r²SCAN+rVV10 gives the band of the Si-O stretch of OH bonded to Si (mixed with the symmetric N-C stretch of CH3 bonded to N; one mode per cell) at the reacting site after the step O-H* + HfCp(NMe2)3 → O-Hf(NMe2)3* + CpH on hydroxylated (101) face of α-cristobalite SiO2 with 4.9 OH nm⁻² present as single silanols (A_cell = 1.6 nm²) (remark: not checked against measurements; the product may have lower forms) an infrared intensity per cell for polarization perpendicular to the surface of 1.4 km/mol.
r²SCAN+rVV10 predicts that the band of the symmetric Ge-H stretch of GeH2 bonded to Ge and Si (one mode per cell) at the reacting site after the step Ge2H6(g) → Ge2H5* + H* (at the two atoms of one dimer (bare Si and bare Si)) on otherwise H-terminated Si(001)-2×1 (A_cell = 2.4 nm²) (remark: not checked against measurements; the product may have lower forms) has an infrared intensity per cell for polarization perpendicular to the surface of 2.8 km/mol.
r²SCAN+rVV10 gives the band of the twist of NH2 bonded to two Ru (one mode per cell) at the reacting site before the step NH2* → NH* + H* (earlier: NH2 is adsorbed alone) on Ru(0001) with no preadsorbed species (A_cell = 1.0 nm²) (remark: not checked against measurements) an infrared intensity per cell for polarization perpendicular to the surface of 0.0 km/mol.
PBEsol predicts that the band of the O-H stretch of hydrogen-bonded OH bonded to two Hf (the lower in wavenumber of 2 such; one mode per cell) at the reacting site after the step N-H* + HfCl4 → N-HfCl3* + HCl on aminated m-HfO2(001) carrying 3.8 μ2-NH2 and 3.8 μ2-OH per nm² (A_cell = 1.1 nm²) (remark: not checked against measurements; the product may have lower forms; rough, from few k-points) has an integrated IR absorption intensity per cell, summed over both in-plane polarisations of 4400 km/mol.
rev-vdW-DF2 gives the band of the antisymmetric deformation of CH3 bonded to N (mixed with the antisymmetric deformation of CH3 bonded to C; 2 modes per cell) at the reacting site after the step N-Hf(NH2)(NEtMe)2* + NH3 → N-Hf(NH2)2(NEtMe)* + HNEtMe (earlier: Hf(NEtMe)4 binds at N-H and loses NEtMe as HNEtMe, then NH3 replaces the grafted group's NEtMe with NH2, releasing HNEtMe) on β-Si3N4(0001) with 6.0 NH2 and 6.0 NH per nm² (1.5 nm² cell) (remark: not checked against measurements; the product may have lower forms) an infrared intensity per cell for polarization perpendicular to the surface of 1.6 km/mol.
r²SCAN+rVV10 gives the band of the bend of OH bonded to Ga (the lower in wavenumber of 2 such; one mode per cell) at the reacting site before the step O-H* + MoO2Cl2 → O-MoO2Cl* + HCl on InGaZnO4 (amorphous, surface OH: 6.9 nm⁻²) (A_cell = 1.2 nm²) (remark: not checked against measurements; one small patch, and a learned potential made the glass) an infrared intensity per cell for polarization perpendicular to the surface of 25 km/mol.